Simulation summary

With PBEsol, we obtain for a neutral O vacancy (VO) (site 1 of 4) in Zn5CdO6 (space group R3) (24-atom cell, from the pure elements) a formation energy of 4.10 eV.

With SCAN, we obtain for a neutral native Na interstitial (Na(i)) in sodium nitrite (space group Imm2) (32-atom cell, from the pure elements) (remark: doubtful: it includes the strain energy of another functional's geometry) a formation energy of -0.32 eV.

Calculations on a neutral Fe vacancy (VFe) in iron triantimonide (space group Im-3) (32-atom cell, Fe-rich) with PET-OMat-S (machine-learned potential) yield a formation energy of 1.24 eV.

With LDA, we obtain for a neutral Mo vacancy in W2MoN3 (space group P-6m2) (under +2% of biaxial strain in the (0001) plane, 24-atom cell, from the pure elements) (remark: doubtful: it includes the strain energy of another functional's geometry) a formation energy of -0.50 eV.

Calculations on neutral P on the Al site (PAl) in Al2Ga3InP6 (space group P-4m2) (24-atom cell, from the pure elements) with PBEsol yield a formation energy of 2.85 eV.

Calculations on a neutral Pd vacancy (VPd) (8-fold site) in Pd5Sr (space group P6/mmm) (36-atom cell, Pd-rich) with LDA yield a formation energy of 1.69 eV.

Calculations on a neutral Li vacancy (VLi) (site 2 of 2) in ordered LiTa0.5Nb0.5O3 (space group R3) (40-atom cell, from the pure elements) with PBE yield a formation energy of 4.99 eV.

With LDA, we obtain for neutral Al on the In site (AlIn) in ordered InGa0.5Al0.5O3 (space group P-6m2) (30-atom cell, from the pure elements) (remark: doubtful: it includes the strain energy of another functional's geometry) a formation energy of -2.98 eV.